Relaxed structures from a DFT study of the reaction Si3H8(g) → Si3H7* + H* (dissociative adsorption) at two bonded surface atoms (bare Ge and bare Ge) on otherwise H-covered Ge(110)

They can include metastable forms and reference structures, such as a clean host or a free molecule. Learned potentials proposed many of the starting structures, and made any amorphous part.

A slab (Ge60H30Si3), relaxed in r2SCAN+rVV10 with the first 24 atoms held:
93
Lattice="12.0007 0 0 0 11.3144 0 0 0 27.5" pbc="T T F"
H 0 0.889 6
H 4 0.889 6
H 8.001 0.889 6
H 2 3.354 6
H 6 3.354 6
H 10.001 3.354 6
H 0 6.546 6
H 4 6.546 6
H 8.001 6.546 6
H 2 9.011 6
H 6 9.011 6
H 10.001 9.011 6
Ge 0 0 7.257
Ge 4 0 7.257
Ge 8.001 0 7.257
Ge 2 4.243 7.257
Ge 6 4.243 7.257
Ge 10.001 4.243 7.257
Ge 0 5.657 7.257
Ge 4 5.657 7.257
Ge 8.001 5.657 7.257
Ge 2 9.9 7.257
Ge 6 9.9 7.257
Ge 10.001 9.9 7.257
Ge 4.005 1.414 9.236
Ge 7.996 1.413 9.238
Ge 11.998 1.414 9.238
Ge 2 2.82 9.232
Ge 6 2.83 9.234
Ge 9.998 2.826 9.236
Ge 0.001 7.077 9.231
Ge 4.001 7.071 9.243
Ge 8.002 7.073 9.237
Ge 2.003 8.485 9.236
Ge 6.001 8.483 9.236
Ge 10.001 8.488 9.238
Ge 0.008 0.001 11.233
Ge 7.992 0 11.235
Ge 5.998 4.243 11.223
Ge 9.997 4.246 11.223
Ge 2.009 4.256 11.213
Ge 7.997 5.662 11.231
Ge 11.999 5.66 11.219
Ge 2.006 9.897 11.229
Ge 5.997 9.884 11.237
Ge 9.999 9.908 11.229
Ge 4.006 11.31 11.226
Ge 4.008 5.671 11.251
Ge 4.031 1.412 13.217
Ge 7.987 1.423 13.224
Ge 11.994 1.42 13.231
Ge 2.018 2.806 13.209
Ge 9.996 2.827 13.211
Ge 6.002 2.862 13.231
Ge 7.994 7.064 13.236
Ge 11.998 7.101 13.19
Ge 2.022 8.479 13.218
Ge 5.979 8.461 13.231
Ge 9.982 8.493 13.219
Ge 3.983 7.009 13.308
Ge 2.187 4.567 14.904
Ge 5.912 4.316 15.185
Ge 10 4.253 15.178
Ge 0.001 5.644 15.155
Ge 7.982 5.618 15.199
Ge 2.003 9.91 15.19
Ge 6.002 9.904 15.196
Ge 9.996 9.92 15.193
Ge 0.004 11.295 15.196
Ge 4.005 11.295 15.191
Ge 7.994 11.302 15.193
Ge 4.082 5.962 15.6
H 4.001 0.885 16.441
H 6.014 3.351 16.39
H 10.036 3.359 16.433
H 8.021 6.529 16.444
H 0.033 6.555 16.397
H 2.003 9.019 16.448
H 10.001 9.023 16.447
H 0.006 0.88 16.451
H 7.993 0.877 16.452
H 2.16 3.293 16.474
H 6.001 9.023 16.46
H 0.257 3.259 17.919
Si 1.732 3.42 17.939
H 1.748 6.57 18.158
H 5.496 4.823 18.362
H 2.358 2.244 18.597
H 5.058 7.164 18.829
Si 2.387 5.454 18.898
Si 4.695 5.768 19.176
H 1.749 5.387 20.247
H 5.019 5.529 20.608

A slab (Ge60H30Si3), relaxed in r2SCAN+rVV10 with the first 24 atoms held:
93
Lattice="12.0007 0 0 0 11.3144 0 0 0 27.5" pbc="T T F"
H 0 0.889 6
H 4 0.889 6
H 8.001 0.889 6
H 2 3.354 6
H 6 3.354 6
H 10.001 3.354 6
H 0 6.546 6
H 4 6.546 6
H 8.001 6.546 6
H 2 9.011 6
H 6 9.011 6
H 10.001 9.011 6
Ge 0 0 7.257
Ge 4 0 7.257
Ge 8.001 0 7.257
Ge 2 4.243 7.257
Ge 6 4.243 7.257
Ge 10.001 4.243 7.257
Ge 0 5.657 7.257
Ge 4 5.657 7.257
Ge 8.001 5.657 7.257
Ge 2 9.9 7.257
Ge 6 9.9 7.257
Ge 10.001 9.9 7.257
Ge 4.006 1.414 9.236
Ge 7.992 1.412 9.24
Ge 11.998 1.414 9.237
Ge 2 2.818 9.228
Ge 5.999 2.834 9.238
Ge 9.996 2.824 9.234
Ge 0.001 7.079 9.227
Ge 4.002 7.07 9.246
Ge 8 7.073 9.237
Ge 2.005 8.485 9.237
Ge 6 8.484 9.237
Ge 9.999 8.488 9.238
Ge 0.009 0 11.231
Ge 7.987 0 11.239
Ge 5.996 4.243 11.232
Ge 9.996 4.248 11.216
Ge 2.008 4.257 11.204
Ge 7.994 5.662 11.231
Ge 11.998 5.661 11.212
Ge 2.01 9.898 11.23
Ge 5.994 9.874 11.246
Ge 9.996 9.912 11.225
Ge 4.009 11.31 11.227
Ge 4.005 5.673 11.259
Ge 4.033 1.414 13.216
Ge 7.99 1.426 13.227
Ge 11.995 1.422 13.225
Ge 2.021 2.807 13.195
Ge 10 2.831 13.203
Ge 6.005 2.865 13.246
Ge 7.995 7.06 13.237
Ge 11.992 7.114 13.174
Ge 5.97 8.445 13.245
Ge 2.019 8.484 13.222
Ge 9.975 8.498 13.213
Ge 3.965 6.991 13.333
Ge 2.19 4.567 14.886
Ge 0.017 5.658 15.13
Ge 5.923 4.318 15.206
Ge 10.021 4.257 15.17
Ge 7.996 5.616 15.203
Ge 1.995 9.918 15.194
Ge 6 9.906 15.198
Ge 9.994 9.919 15.19
Ge 4.002 11.296 15.188
Ge 7.994 11.303 15.194
Ge 11.996 11.304 15.195
Ge 4.074 5.945 15.652
H 4.003 0.888 16.438
H 11.981 0.89 16.448
H 1.79 3.205 16.404
H 10.085 3.344 16.412
H 6.052 3.36 16.415
H 8.043 6.534 16.442
H 0.076 6.568 16.373
H 10.004 9.02 16.443
H 7.994 0.875 16.455
H 1.991 9.03 16.453
H 6.004 9.037 16.469
H 3.733 3.251 17.812
Si 2.252 3.191 17.857
H 10.316 5.469 18.098
H 1.81 1.875 18.388
H 1.797 6.263 18.496
Si 1.331 4.972 19.062
Si 11.001 4.925 19.296
H 10.537 3.534 19.532
H 1.922 4.822 20.422
H 10.637 5.755 20.472

A slab (Ge60H30Si3), relaxed in r2SCAN+rVV10 with the first 24 atoms held:
93
Lattice="12.0007 0 0 0 11.3144 0 0 0 27.5" pbc="T T F"
H 0 0.889 6
H 4 0.889 6
H 8.001 0.889 6
H 2 3.354 6
H 6 3.354 6
H 10.001 3.354 6
H 0 6.546 6
H 4 6.546 6
H 8.001 6.546 6
H 2 9.011 6
H 6 9.011 6
H 10.001 9.011 6
Ge 0 0 7.257
Ge 4 0 7.257
Ge 8.001 0 7.257
Ge 2 4.243 7.257
Ge 6 4.243 7.257
Ge 10.001 4.243 7.257
Ge 0 5.657 7.257
Ge 4 5.657 7.257
Ge 8.001 5.657 7.257
Ge 2 9.9 7.257
Ge 6 9.9 7.257
Ge 10.001 9.9 7.257
Ge 4.006 1.413 9.236
Ge 7.994 1.411 9.241
Ge 11.997 1.414 9.236
Ge 2 2.817 9.226
Ge 6 2.832 9.238
Ge 9.997 2.826 9.237
Ge 0.001 7.078 9.232
Ge 4.002 7.072 9.243
Ge 8.001 7.073 9.237
Ge 2.004 8.485 9.237
Ge 6.001 8.483 9.236
Ge 10 8.488 9.237
Ge 0.008 0 11.229
Ge 5.996 4.244 11.229
Ge 9.997 4.249 11.222
Ge 2.009 4.259 11.199
Ge 7.995 5.662 11.23
Ge 11.999 5.663 11.222
Ge 2.008 9.897 11.231
Ge 5.994 9.876 11.243
Ge 9.998 9.908 11.227
Ge 4.008 11.309 11.226
Ge 7.989 11.313 11.239
Ge 4.005 5.672 11.252
Ge 4.033 1.415 13.213
Ge 7.989 1.427 13.225
Ge 11.996 1.425 13.221
Ge 2.022 2.809 13.188
Ge 9.999 2.831 13.21
Ge 6.004 2.866 13.243
Ge 7.993 7.061 13.235
Ge 11.997 7.105 13.198
Ge 5.97 8.448 13.24
Ge 2.019 8.484 13.225
Ge 9.978 8.492 13.215
Ge 3.966 6.993 13.322
Ge 2.199 4.56 14.883
Ge 5.918 4.322 15.201
Ge 10.012 4.255 15.18
Ge 0.02 5.638 15.158
Ge 7.992 5.618 15.198
Ge 2.001 9.923 15.196
Ge 6.001 9.907 15.194
Ge 9.994 9.92 15.185
Ge 4.007 11.302 15.188
Ge 7.995 11.304 15.191
Ge 11.997 11.301 15.184
Ge 4.074 5.953 15.637
H 4.021 0.894 16.438
H 11.973 0.887 16.438
H 2.028 3.097 16.357
H 6.033 3.367 16.415
H 10.045 3.358 16.432
H 0.078 6.529 16.416
H 8.035 6.535 16.439
H 10.006 9.028 16.442
H 8.001 0.876 16.452
H 1.996 9.036 16.456
H 6.002 9.038 16.466
Si 1.699 3.016 17.844
H 0.248 3.304 17.96
H 1.968 1.607 18.23
H 4.422 4.407 18.634
H 2.519 5.908 18.826
Si 3.003 4.524 19.061
Si 2.796 3.956 21.32
H 3.285 2.57 21.533
H 1.371 4.024 21.732
H 3.584 4.88 22.173
